Calculated properties

1. SrScZn2 (P4/mmm): r²SCAN real part of the dielectric function at 633 nm -2.5, dielectric loss factor ε″ at 633 nm wavelength 15
2. Rh3PdSb2 (Pmc21): r²SCAN N(EF) including spin-orbit coupling 0.30 per eV per atom
3. Ca5Ge2As6 (Pbam): r²SCAN germanium 4s occupation number per atom 1.3, centroid of the occupied Ge 4s PDOS (E_VBM = 0) -9.58 eV, germanium 4p occupation number per atom 2.5, arsenic 4s occupation number per atom 1.7, centroid of the occupied As 4s PDOS (E_VBM = 0) -10.39 eV, arsenic 4p occupation number per atom 4.3
4. UAsTe (P4/nmm): r2SCAN+rVV10 unscreened Drude plasma frequency ħω_p 3.58 eV, smallest principal value of unscreened ħω_p 0.62 eV, first (lowest) plasmon energy 16.80 eV, opaque-surface solar absorptance α_sol 54 %, T_lum (film thickness 10 nm) 45 %, hyperbolic window width 0.00 eV
5. AgVS2 (C2/m): r²SCAN distance between the nearest silver and sulfur atoms 2.37 angstrom, distance between the nearest vanadium and sulfur atoms 2.40 angstrom
6. Ta4Mo3Mn (P4/mmm): r²SCAN volume 16.1 A^3/atom
7. MnTaS4 (P2/m): r2SCAN+rVV10 magnetization M 0.65 μ_B/atom
8. Pb3CrO6 (Cmc21): r2SCAN+rVV10 shifted to the HSE06 gap refractive index at 589 nm for light polarized along a 2.56, index of refraction for b-polarized light (589 nm) 2.61, refractive index along the c axis at 589 nm 2.84